DFT results

1. amorphous ternary oxide containing indium and gallium in a mole ratio of 1 to 1, In atom (bonded to 5 O; to 6 O without the defect; 3.85 Å from the defect) at an O vacancy (charge +2; the missing O was bonded to 3 In and 1 Ga; nearest metals In at 2.3 Å, Ga at 2.4 Å, In at 2.6 Å, In at 2.8 Å and In at 3.8 Å): r2SCAN (remark: not checked against measurements; a learned potential made the glass; without the cell's charged background, about 0.2 eV higher per unit of positive charge; with the core hole its sign may differ) initial-state In 1s binding-energy shift (relative to its element's mean in the defect-free film) 0.31 eV, initial-state In 1s binding-energy shift (relative to the same atom without the defect) 0.10 eV
2. HI(ads) on C2H5-precovered Ru(0001) with a C2H5 areal density of 5.9 × 10^14 cm⁻², surface cell area 1.02 nm²: rev-vdW-DF2 (remark: this method missed its lab check on clean surfaces; an adsorbed state may be short-lived; it binds differently on the clean surface) change in adsorption energy from the clean surface (positive if weaker) 0.52 eV
3. RhSi (space group Pnma), P hopping between interstitial positions, P on the Si site with that atom kicked out in the ground state, along the fastest diffusion direction, [010], PH3 and H2 at 1 bar each, assuming a dilute solution and no compound formation: RPBE + harmonic transition-state theory on rescaled r2SCAN geometries and vibrations (remark: not checked against measurements; the lowest interstitial has a host atom off its site, which may take a high barrier to reach; in the undisturbed crystal it would dissolve less, bind to vacancies more strongly and perhaps move faster; one saddle of the network is mostly a move of host atoms, with an assumed prefactor; one hop wasn't confirmed by a DFT saddle, so a barrier may be higher; reaching this path from the most stable site may cost more) log10 of the permeability in atoms/(m s) (100 °C) -24.1, log10 of the permeability in atoms/(m s) (400 °C) -3.4, log10 of the permeability in atoms/(m s) (800 °C) 6.3
4. otherwise H-passivated (110) surface of Si, band of the bend of SiH bonded to three Si (4 modes per cell) at the reacting site after the step Ga(CH3)3(g) → Ga(CH3)2* + CH3* (at two bonded surface atoms (bare Si and bare Si)), cell area 1.3 nm²: rev-vdW-DF2 (remark: not checked against measurements; the product may have lower forms) infrared intensity (per cell, field normal to the surface) 3.3 km/mol
5. ordered Hf0.5Zr0.5O2 (space group Pc), Rh substitutional on Hf, μ_tot(q = -4) = 1 μB, μ_tot(q = -5) = 0 μB, q = -4 in a metastable atomic configuration: HSE06 (remark: it has rearranged away from the named sites; one charge is never the lowest (negative U); such energies were too low in their lab check) vertical photoionization energy (electron release from charge -5) 2.16 eV
6. surface dissociation of Al(C2H5)2(acac)* into Al(C2H5)2* and acac* on Al-terminated NiAl(100), acac: acetylacetonate: rev-vdW-DF2 (remark: this method missed its lab check; only an estimate, as no saddle converged) activation barrier from the adsorbed reactant 1.06 eV, energy of the transition state relative to the gas-phase reactant -2.16 eV
7. CaF2 (space group Fm-3m), Zn interstitial, at the energy minimum of the migration path: PBEsol (remark: not checked against measurements) isotropic principal value of the elastic dipole (positive if it expands the crystal) (charge 0) 11.6 eV
8. Ti (space group P63/mmc), free-standing 0.76 nm thick (10-10) film, 6 atomic layers, both faces Ti-terminated and cut 0.85 Å above the next layer: r2SCAN (remark: not checked against measurements; the relaxation wasn't fully converged; magnetic here, unlike the bulk, perhaps spuriously) excess energy over the bulk crystal (0 K) 0.602 eV/atom, excess energy per nominal surface area (0 K) 2.12 J/m²
9. an extra Ga atom in amorphous HfO2, mean over cells' lowest sites: r2SCAN+rVV10 on r2SCAN geometries (remark: not checked against measurements; a learned potential made the glass; charge or spin leaves the guest in some cells) transition level above valence band (+1/0) 3.49 eV
10. silicon-rich hydrogenated amorphous silicon nitride (SiN:H) with 13% H (modelled as Si52N56H16), one NH3 molecule: transition-state theory on r2SCAN+rVV10 (remark: not checked against measurements; the glass is a bond-switching model; for the intact gas, which may also react with the glass; uncertain by an order of magnitude or more; a real film may be far more permeable; in some cells the gas only turns or shifts at the saddle, or a lower path may be missing, or the gas reacts beyond the saddle, or one of the path's saddles is unconfirmed, so the barrier may be too low) log10 of the permeability in mol/(m s Pa) (dilute gas, 200 °C, median over 5 cells) -51.8, log10 of the permeability in mol/(m s Pa) (dilute gas, 400 °C, median over 5 cells) -41.3
11. Br-for-H exchanged 4H-SiC(0001) (6.1 per nm²) starting from one H on every top Si, reaction H(surface) + HBr(g) → Br(surface) + H2(g), 0.98 nm² surface cell: HSE06//r2SCAN+rVV10 (remark: r2SCAN+rVV10 missed its lab check on metals; on the hexagonally stacked one of this polytype's two terraces) mean reaction energy (from zero up to this coverage) -0.45 eV, mean reaction energy (from 3.1 per nm² up to this coverage) -0.23 eV
12. zircon (ZrSiO4), F-H pair (F_O–H_i), charge -1, spin 1/2, about C1 symmetry, nucleus: O with 1 Si at 1.65 Å and 2 Zr at 2.17 to 2.25 Å, 4.49 Å from the atom with the most spin: HSE06 (remark: the sign means little, as η is near 1) quadrupole coupling eQVzz/h of ¹⁷O 3.20 MHz, field-gradient asymmetry η 0.99
13. amorphous In-Ga-Zn oxide (In:Ga:Zn = 1:4:1), Ga atom (bonded to 5 O; to 6 O without the defect; 2.34 Å from the defect) at an O vacancy (charge +2; the missing O was bonded to 3 Ga; nearest metals Ga at 1.6 Å, Ga at 2.3 Å, Ga at 3.0 Å, Ga at 3.2 Å and Ga at 3.3 Å): LAK on r2SCAN geometries (remark: such values missed their lab check; a learned potential made the glass; includes a lasting rearrangement of the glass) quadrupole coupling C_Q of ⁷¹Ga 7.0 MHz
14. S diffusion along the coincidence interface of Ir(111) with N-terminated wurtzite AlN(000-1), matched at 4:3 surface cells, rotated by 30°, AlN strained by 1% and 1%: RPBE (remark: the same calculation in r2SCAN missed its lab check; an idealized interface) segregation energy from its most stable site in bulk Ir (negative if bound) -2.16 eV
15. P diffusion along the Σ5(210)[001] symmetric tilt GB in bcc Mo: r2SCAN (remark: this method missed its lab check; may depend on the cell's width) energy of the P interstitial or interstitialcy above the most stable state of P there 1.16 eV
16. amorphous ternary oxide containing gallium and zinc in a mole ratio of 1 to 5, Zn atom (bonded to 4 O at 1.96 to 2.06 Å) (the 2nd highest in coupling of 3 such), pristine, quenched model 4: r2SCAN (remark: such values missed their lab check; a learned potential made the glass) quadrupole coupling C_Q of ⁶⁷Zn 19.9 MHz, field-gradient asymmetry η 0.29